HfSiO4 (C2, monoclinic) by GGA-PBE → ⟨d⟩ from the Hf site to its 4 NNs 1.941 angstrom